Simulation summary

* CBrN (I4mm): DFT-LDA lowest ω_opt(Γ) (< 0 if imaginary) 139.2 1/cm
* HfIrCuIn (F-43m): PET-OMat-S (machine-learned potential) lowest ω_opt(Γ) (< 0 if imaginary) 87.37 1/cm
* Ga2Pt4FeMn (P4/mmm, no. 123): DFT-LDA lowest ω_opt(Γ) (< 0 if imaginary) 65.49 1/cm
* Ir2Mo3 (P4/mmm, no. 123): PET-OMAD-S (machine-learned potential) lowest ω_opt(Γ) (< 0 if imaginary) 38.56 1/cm
* PdTi6Se2 (P-62m, no. 189): HSE06 hybrid DFT lowest ω_opt(Γ) (< 0 if imaginary) 129.5 1/cm
* Al2Cr3ZrC2 (P3m1, no. 156): DFT (PBEsol) lowest ω_opt(Γ) (< 0 if imaginary) 92.39 1/cm
* BiScCd2O6 (R3, no. 146): SevenNet-0 (machine-learned potential) lowest ω_opt(Γ) (< 0 if imaginary) 77.48 1/cm
* Hg2Ag4Si2SeSTe6 (P1, no. 1): MACE-MPA-0 (machine-learned potential) lowest ω_opt(Γ) (< 0 if imaginary) 22.98 1/cm
* RhGdP (I41md, no. 109): PET-OMat-S (machine-learned potential) lowest ω_opt(Γ) (< 0 if imaginary) 79.73 1/cm
* U2OsC2 (I4/mmm), +2.4% biaxial strain in the (001) plane: PET-OMat-S (machine-learned potential) lowest ω_opt(Γ) (< 0 if imaginary) 94.39 1/cm
* PtNp (Cmcm, no. 63), +3% biaxial strain in the (001) plane, other dimensions held: PET-OMat-S (machine-learned potential) lowest ω_opt(Γ) (< 0 if imaginary) 48.13 1/cm
* Ni4CoSi10 (C2/m, no. 12): PET-OMat-S (machine-learned potential) lowest ω_opt(Γ) (< 0 if imaginary) 108.9 1/cm